Simulation summary

one F atom replacing one O atom in amorphous Ga-Zn oxide (Ga:Zn atomic ratio 5:1), charge +1, as a fluoride ion, with F bonded to Ga at 2.10 Å, Zn at 2.11 Å, Ga at 2.13 Å, Zn at 2.41 Å
functional: r²SCAN
remark: a learned potential made the glass
ω_max of the defect (harmonic, host fixed): 389 cm^-1
q_Bader of that F: -0.81 e

hydrogen interstitial defect in a-Ga-Zn-O, Ga/Zn = 2/1, defect charge -1, H bridging Ga and Zn at 1.64 and 1.82 Å respectively, H to nearest O 2.72 Å
functional: r²SCAN
remark: a learned potential made the glass; this method's wavenumbers just missed their lab check
harmonic ν_max of H: 1633 cm^-1
q_Bader(H): -0.45 e

alpha-quartz SiO2 in P3221, Ge on Si's site next to interstitial O, charge -1, C1 symmetry, atom: the defect's O, with 1 Si, 1 Ge and 1 O as neighbours
functional: r²SCAN
Einstein wavenumber ν̃_E in the stiffest direction with the remaining atoms held fixed: 604 cm^-1
Einstein wavenumber along the intermediate principal axis (all other atoms fixed): 573 cm^-1
lowest vibrational wavenumber from the single-atom partial Hessian (all other atoms frozen): 280 cm^-1

polar Pca2₁ ZrO2 containing Y on 6.25% of cation sites together with compensating O-site vacancies on 1.56% of O sites, (111) thin film, in-plane biaxial strain -1%, one Zr30Y2O63 quasirandom supercell, homogeneous ferroelectric switching along the Pbcm path in which O²⁻ penetrates the cation planes
functional: PBEsol
remark: the same calculation in r2SCAN+rVV10 missed its lab check; real films switch at far lower fields
intrinsic coercive field for forward switching, from the steepest slope of the energy path: 15.2 MV/cm
backward-switching intrinsic E_c, from the steepest gradient of the energy–polarization path: 14.1 MV/cm